Computed values

r2SCAN+U run on Sr3Fe2GeO9 [P-3m1] finished: n(Fe 3d) per atom summed over filled states = 5.6, occupied Fe 3d band centre relative to E_F = -5.85 eV, n(Ge 4s) per atom summed over filled states = 0.5, occupied Ge 4s band centre relative to E_F = -8.08 eV, n(Ge 4p) per atom summed over filled states = 0.9, occupied Ge 4p band centre relative to E_F = -4.90 eV
r²SCAN run on Al5Cu6La [No. 70] finished: n(La 5d) per atom summed over filled states = 2.6, occupied La 5d band centre relative to E_F = -2.60 eV, n(La 4f) per atom summed over filled states = 0.2, occupied La 4f band centre relative to E_F = -2.09 eV, n(Cu 3d) per atom summed over filled states = 9.7, occupied Cu 3d band centre relative to E_F = -3.65 eV
r²SCAN run on LiCuNpS3 [Cmcm] finished: n(Cu 3d) per atom summed over filled states = 9.6, normalized first moment of the occupied Cu 3d projected density of states about the VBM = -2.10 eV, n(Np 6d) per atom summed over filled states = 2.4, n(Np 5f) per atom summed over filled states = 4.0, normalized first moment of the occupied Np 5f projected density of states about the VBM = -0.72 eV, n(S 3p) per atom summed over filled states = 4.7
r²SCAN run on Nb2FeB2 [P4/mbm] finished: n(Nb 4d) per atom summed over filled states = 4.2, occupied Nb 4d band centre relative to E_F = -2.98 eV, n(Fe 3d) per atom summed over filled states = 6.6, occupied Fe 3d band centre relative to E_F = -2.42 eV, n(B 2p) per atom summed over filled states = 2.6, occupied B 2p band centre relative to E_F = -3.70 eV